Calculated properties

At the RPBE//rev-vdW-DF2 level, the reaction Si2Cl6* → 2 SiCl3* on Si-terminated tetragonal MoSi2(112) precovered with 3.0 (Cp) per nm² (1.65 nm² surface supercell) (remark: the surface itself rearranges; the layer rearranges into a higher form than its reference, and a lower one may exist; the search may have missed a lower arrangement of the layer; DFT didn't follow the whole path; further bonds break past the saddle; the reactant is unbound in this method, so this means little) shows an activation barrier from the adsorbed reactant of 3.58 eV.

According to PBEsol at r2SCAN's lattice, C on B's site next to Mg on B's site in BN (F-43m) (charge 0, Cs symmetry) has a bond length C-N (the shortest at the defect) of 1.431 Å.

According to LAK on r2SCAN geometries, an O atom (bonded to 2 In and 1 Ga at 1.87 to 2.37 Å) in amorphous In-Ga-Zn oxide (In:Ga:Zn = 3:2:1) (defect-free, quenched sample 6) (remark: such values missed their lab check; a learned potential made the glass) has a quadrupole coupling C_Q of ¹⁷O of 3.83 MHz.

According to PBEsol on HSE06 geometries, yttrium replacing hafnium in zircon-type hafnium silicate (q = 0, S = 1/2, approximately C1 symmetry) (remark: the defect's images may have set the spin's place) has a net spin on all the Hf atoms of -0.02 electrons, a net spin on all the O atoms of 1.02 electrons, a net spin on all the Si atoms of -0.01 electrons and a net spin on all the Y atoms of 0.00 electrons.

According to ωB97M-V/SMD//B3LYP-D4, F⁻ attack on the Si-N bond of SiF2-NH in the SiF2NH(SiH2NH) ring, a silicon nitride cluster model, in water (associative pathway, 3 additional explicit waters, etchant concentration 1 mol/L) (remark: this method missed its lab check; the change with temperature is unreliable; ωB97M-V's Si-N barriers are far below those from measured etch rates) has a Gibbs energy barrier at 80 °C (largest rise from the reactants or any minimum reached first) of 41.1 kJ/mol and a log10 of the Eyring rate per bond in s⁻¹ (80 °C, 1 mol/L of etchant) of 6.8.

According to DFT-PBEsol, the band of the O-H stretch of hydrogen-bonded OH bonded to Si (one mode per cell) at the reacting site before the step Zn-O-H* + Hf(NMe2)4 → Zn-O-Hf(NMe2)3* + HNMe2 (earlier: ZnMe2 binds at O-H and loses Me as CH4, then H2O replaces the grafted group's Me with OH, releasing CH4) on α-cristobalite SiO2(101) surface with 4.9 single silanol groups per nm² (1.6 nm² supercell) (remark: not checked against measurements) has an infrared intensity (per cell, field normal to the surface) of 370 km/mol.

At the CCSD(T)//ωB97X-D3(BJ) level, the reaction of BBr3 with PH3 to form BBr2PH2 and HBr in the gas phase (remark: the same calculation in ωB97M-V missed its lab check on activation energies; its basis overbinds saddles with such heavy atoms, so the barrier is probably too low) shows an activation enthalpy at 298 K (from separated reactants, singlet path) of 111.6 kJ/mol.

At the DFT-HSE06 level, Ni on Ge's site in rutile GeO2 (P42/mnm) (charge -1, spin 1/2, about D2h symmetry, nucleus: O with 2 Ge at 1.81 Å and 1 Ni at 2.00 Å, 2.0 Å from the atom with the most spin, mean of 2 alike) shows a principal ¹⁷O hyperfine value (smallest in size) of -76.6 MHz, a principal ¹⁷O hyperfine value (middle in size) of -76.9 MHz, a principal ¹⁷O hyperfine value (largest in size) of -111 MHz and a core-polarization part of the isotropic ¹⁷O hyperfine coupling of 7.55 MHz.

According to DFT-r2SCAN, interstitial O at the threading mixed (a+c) dislocation in AlN (aluminum nitride) (#186) (Burgers vector b = 1/3⟨11-23⟩, ξ ∥ [0001], glide plane (1-100), most stable core structure found, defect spacing of 10.0 Å along the dislocation line) has a distance from O to its nearest atom (in the bulk, charge 0) of 1.47 Å, a Löwdin charge of O (in the bulk, charge 0) of -0.52 e and a relaxation volume (in the bulk, charge 0) of 9.0 Å³.

At the DFT-r2SCAN level, an In atom (bonded to 6 O; 2.36 Å from the defect) at an O vacancy (charge +2; the missing O was bonded to 3 In and 1 Ga; nearest metals In at 2.4 Å, In at 2.4 Å, Ga at 2.5 Å, In at 2.6 Å and Ga at 3.1 Å) in amorphous In-Ga-O with In:Ga = 1:1 (remark: not checked against measurements; a learned potential made the glass; includes a lasting rearrangement of the glass; without the cell's charged background, about 0.2 eV higher per unit of positive charge; with the core hole its sign may differ) shows an initial-state In 1s binding-energy shift (relative to its element's mean in the defect-free film) of 0.41 eV and an initial-state In 1s binding-energy shift (relative to the same atom without the defect) of 0.20 eV.

According to optB86b-vdW on r2SCAN geometries, indium diffusing by the vacancy mechanism in Ta2C (tantalum hemicarbide) (#164) (Ta-substitutional, in a pair with V_Ta, rich limits at Δμi = 0 or zero vacancy formation energy, whichever is reached first, without other compounds) (remark: the same calculation in r2SCAN missed its lab check; diffusion in real samples may be far faster) has an activation energy of diffusion with equilibrium vacancies (Ta-rich) of 8.33 eV and an activation energy of diffusion with equilibrium vacancies (C-rich) of 7.33 eV.

At the r2SCAN on HSE06 geometries level, a complex of aluminum replacing gallium and beryllium replacing gallium in wurtzite gallium nitride (charge 0, spin 1/2, about Cs symmetry, nucleus: Ga with 4 N at 1.93 to 1.95 Å, 1.94 Å from the atom with the most spin, mean of 2 alike) shows a quadrupole coupling eQVzz/h of ⁶⁹Ga of 13.7 MHz and a net spin on the atom (in its Voronoi cell) of -0.007 electrons.